A Zn vacancy (V_Zn) in kesterite Cu2ZnSnS4 was studied in r²SCAN with HSE06 band edges (remark: further charges may be stable), where its transition level above valence band (0/-1) equals 0.11 eV, its transition level below conduction band (0/-1) equals 1.20 eV, its transition level above valence band (-1/-2) equals 0.36 eV and its transition level below conduction band (-1/-2) equals 0.94 eV.

Diffusion of interstitial N in Ag was studied in r2SCAN, where its migration barrier (in all three dimensions) equals 0.68 eV.

An interstitial H atom (H_i) in ternary skutterudite Rh2Ge3Se3 (R-3, no. 148) was studied in r²SCAN with HSE06 band edges, where its transition level above valence band (+1/-1) equals 0.18 eV and its transition level below conduction band (+1/-1) equals 0.79 eV.

The (001) surface of Pd5CdP (P4/mmm) (ending in PdCd over 2 Pd) was studied in r2SCAN, where its work function equals 4.46 eV.

monoclinic NiMn2O6 (C2/m, no. 12) was studied in r²SCAN+U+rVV10, where its exfoliation energy equals 21.7 meV/Å², its exfoliation energy equals 50 meV/atom, its layer ionisation energy equals 8.93 eV and its layer electron affinity equals 6.81 eV.

Mg on the Ga site (Mg_Ga) in tetragonal Ga3AlP4 (I-42m, no. 121) (site 4d at 0 0.5 0.25, in the growth that favours it most) was studied in r²SCAN with HSE06 band edges, where its formation energy with Fermi level at valence band top (charge 0) equals 1.55 eV and its formation energy with Fermi level at valence band top (charge -1) equals 1.62 eV.

Al on the Si site (Al_Si) in reidite (ZrSiO4) (I4_1/a, no. 88) was studied in r²SCAN with HSE06 band edges, where its emission width at 300 K (electron capture at charge 0) equals 0.67 eV.

Within HSE06, Al on the Hf site neighboring La on the Hf site (Al_Hf–La_Hf) in monoclinic HfO2 (P2_1/c, no. 14) (remark: the host may rearrange around Al_Hf–La_Hf(0)) is found to have a transition level above valence band (0/-2) of 1.63 eV and a transition level below conduction band (0/-2) of 4.06 eV.

Within r2SCAN, the (110) face of monoclinic Zr8C3N2 (C2/m, no. 12) (terminated by 2 Zr over CN) is found to have a tensile surface stress averaged over directions of 1.7 N/m.

Within r²SCAN+U, the (201) surface of Ca4Mn2O7 (Cmce) (ending in CaO over 2 O, Ca, Mn and O) is found to have an outer atoms move out from slab middle (Ca) of -0.15 Å and an outer atoms move out from slab middle (O) of -0.22 Å.

Within HSE06, S on the O site neighboring a native Ga interstitial (S_O–Ga_i) in beta-Ga2O3 is found to have a binding energy (positive if they attract) (Fermi level at the conduction band's bottom) of 0.23 eV and a binding energy (positive if they attract) (between neutral defects) of 0.23 eV.

Be on the Al site neighboring C on the N site (Be_Al–C_N) in AlN was studied in r2SCAN, where its lowest energy found relative to the nearest pair (charge -2, 3.08 Å apart) equals -0.16 eV, its lowest energy found relative to the nearest pair (charge -2, 3.64 Å apart) equals -0.36 eV and its lowest energy found relative to the nearest pair (charge -2, 4.37 Å apart) equals -0.45 eV.